First-principles data

With HSEsol, we obtain for the (110) MgLaZnIn surface [#216] (film 5.1 angstroms in thickness) a work function of 3.41 eV.
With DFT-PBEsol, we obtain for La2CoGe2 [#12] an average DOS within approximately ±0.4 eV of the Fermi level of 0.835 states/eV per atom.